Calculated properties

Within r²SCAN+rVV10, a polar Pca2_1 ZrO2(001) slab between the (110) faces of two molybdenum electrodes shorted together (8 cation planes thick, bcc Mo strained to fit the film, abrupt single-domain model, polarization counted from cubic fluorite, with 1 O added for each outermost cation at its top interface, polarized toward the top interface, planes counted from the interface that the polarization points away from) (remark: not checked against measurements) is found to have a density of states at the Fermi level in cation plane 1 of 0.085 per eV per cation, a density of states at the Fermi level in cation plane 2 of 0.0045 per eV per cation, a density of states at the Fermi level in cation plane 3 of 0.00027 per eV per cation, a density of states at the Fermi level in cation plane 4 of 2.7e-05 per eV per cation, a density of states at the Fermi level in cation plane 5 of 2.1e-05 per eV per cation and a density of states at the Fermi level in cation plane 6 of 0.00026 per eV per cation.
a polar Pca2_1 HfO2(111) slab between the (0001) faces of two ruthenium electrodes shorted together (6 cation planes thick, hcp Ru strained to fit the film, abrupt single-domain model, polarization counted from cubic fluorite, with 1/2 O added and 1/2 H added for each outermost cation at its top interface, polarized toward the top interface, planes counted from the interface that the polarization points away from) was studied in r²SCAN+rVV10 (remark: not checked against measurements), where its density of states at the Fermi level in cation plane 1 equals 0.092 per eV per cation, its density of states at the Fermi level in cation plane 2 equals 0.0048 per eV per cation, its density of states at the Fermi level in cation plane 3 equals 0.00023 per eV per cation, its density of states at the Fermi level in cation plane 4 equals 0.00011 per eV per cation, its density of states at the Fermi level in cation plane 5 equals 0.0018 per eV per cation and its density of states at the Fermi level in cation plane 6 equals 0.044 per eV per cation.